Simulation summary

| Formula | Theory | Remark | Result |
|---|---|---|---|
| In (001)/YbHg (100) | r2SCAN+rVV10 | - | work of separation 1.82 J/m2; shortest film–substrate distance 3.21 Å; ΔΦ (In relative to YbHg) 0.692 eV |
| Si (110) with a LaBr3 (10-11) overlayer, lattice match 3 | r2SCAN+rVV10 with HSE06 band edges | - | VBO (LaBr3 − Si) -2.33 eV; CBO (LaBr3 − Si) 0.962 eV |
| GaSb/CdTe0.3125S0.6875 heterojunction on a (110) InAs substrate | HSE06+SOC | - | VBO (GaSb − CdTe0.3125S0.6875) 1.27 eV; calculated band gap of GaSb 0.619 eV; calculated band gap of CdTe0.3125S0.6875 1.28 eV |
| hexagonal MoS2 (0001)/MgTiO3 (0001) | r2SCAN+rVV10 | - | work of separation 0.430 J/m2; shortest film–substrate distance 2.67 Å; potential step due to the interface dipole 0.390 eV |
| InP/Hg0.125Cd0.75Mg0.125S heterojunction on a (110) InP substrate | HSE06+SOC | this method failed a lab check: barrier for electrons | CBO (Hg0.125Cd0.75Mg0.125S − InP) -0.226 eV |
| Ca (110)/Mg2PN3 (100) | r2SCAN+rVV10 | - | shortest film–substrate distance 2.36 Å; potential step due to the interface dipole 1.06 eV |
| CrAgP2Se6 in bilayer form | r2SCAN+rVV10 | this method failed a lab check: work of separation | work of separation 0.259 J/m2 |
| PtTeSe/MoTeSe heterobilayer | r2SCAN+rVV10 with HSE06 band edges | this method failed a lab check: barrier for holes | VBO (MoTeSe − PtTeSe) -0.171 eV |